First-principles data

| compound | space group | case | method | remark | calculated band gap [eV] |
|---|---|---|---|---|---|
| Al3BP4 | Amm2 | - | HSE06 | - | 1.63 |
| SnPbTi2O6 | I4mm | - | HSE06 | - | 2.40 |
| YWB4 | P6/mmm | - | SCAN | - | 0.00 |
| ordered Mo1.5W0.5N | Pmm2 | uniaxial strain ∥ [001]: +2% | PBEsol | - | 0.00 |
| In2AlGaSe4 | C2 | - | rev-vdW-DF2 | doubtful: the gap is so narrow that the bands may be crossed or inverted | 0.12 |
| AgIn5S4Se4 | P-42m | - | MS2 | - | 0.61 |
| TlNaCu2Se2 | P-3m1 | - | HSE06 | - | 0.88 |
| Ba2Sr2InGa3Al4 | I4mm | sheared by +4.5% between the [110] and [001] axes | r²SCAN | - | 0.00 |